{"formula": "Cmce P(010) on Pna21 MgGeN2(010)", "xc": "r2SCAN+rVV10 with HSE06 band edges", "valence band offset ΔE_v (positive if lower in MgGeN₂) [eV]": 2.68, "conduction band offset ΔE_c (positive if lower in MgGeN₂) [eV]": -1.09}
{"formula": "I4/mcm BaTe2(112) on R-3m Ba2NF(0001)", "xc": "r2SCAN+rVV10 with HSE06 band edges", "valence band offset ΔE_v (positive if lower in Ba₂NF) [eV]": -0.11, "conduction band offset ΔE_c (positive if lower in Ba₂NF) [eV]": -0.87}
{"formula": "P63/mmc GaS(0001) on P42/mnm MgF2(100)", "xc": "r2SCAN+rVV10 with HSE06 band edges", "valence band offset ΔE_v (positive if lower in MgF₂) [eV]": 5.48, "conduction band offset ΔE_c (positive if lower in MgF₂) [eV]": -1.88}
{"formula": "cubic AlP(110)/tetragonal Si₃Ge(112) [diamond structure (110)] stack", "xc": "r2SCAN+rVV10 with dielectric-dependent hybrid r2SCAN band edges", "remark": "not checked against measurements", "valence band offset ΔE_v (positive if lower in Si₃Ge) [eV]": -1.54, "conduction band offset ΔE_c (positive if lower in Si₃Ge) [eV]": 0.21}
{"formula": "cubic Si(110)/orthorhombic ZrGeTe₄(010) stack", "xc": "r2SCAN+rVV10 with HSE06 band edges", "valence band offset ΔE_v (positive if lower in ZrGeTe₄) [eV]": -0.22, "conduction band offset ΔE_c (positive if lower in ZrGeTe₄) [eV]": 0.26}
{"formula": "perovskite YScO₃(110)/orthorhombic AlInN₂(010) [wurtzite (10-10)] stack", "xc": "r2SCAN+rVV10 with HSE06 band edges", "valence band offset ΔE_v (positive if lower in AlInN₂) [eV]": -1.78, "conduction band offset ΔE_c (positive if lower in AlInN₂) [eV]": 2.00}
{"formula": "α-ZnAl₂S₄(100)/trigonal GeO₂(101̄1) stack", "xc": "r2SCAN+rVV10 with HSE06 band edges", "valence band offset ΔE_v (positive if lower in GeO₂) [eV]": 2.25, "conduction band offset ΔE_c (positive if lower in GeO₂) [eV]": 0.23}
{"formula": "chalcopyrite MgGeAs₂(101)/tetragonal AgAlSe₂(101) stack, lattice match 3", "xc": "hybrid DFT (HSE06)", "remark": "this method missed its lab check", "valence band offset ΔE_v (positive if lower in AgAlSe₂) [eV]": 0.52, "conduction band offset ΔE_c (positive if lower in AgAlSe₂) [eV]": -0.26}